First-principles data

tetragonal ordered NaKS₀.₅Se₀.₅ [P4mm] | PET-OMat-S (machine-learned potential) | energy of formation: -0.89 eV/atom